First-principles data

amorphous InGaZnO4 of low density (5.24 g/cm³), O atom (bonded to 1 Ga and 3 Zn; to 1 Ga and 2 Zn without the defect; 2.58 Å from the defect) at interstitial H (charge -1; as H on metal; nearest metals Zn at 1.6 Å, Zn at 1.7 Å, Ga at 2.7 Å, Zn at 3.1 Å and In at 3.1 Å)
functional: HSE06 on r2SCAN geometries
remark: such values missed their lab check; a learned potential made the glass; usually not the lowest form at this charge; the sign means little, as η is near 1
¹⁷O C_Q: -2.58 MHz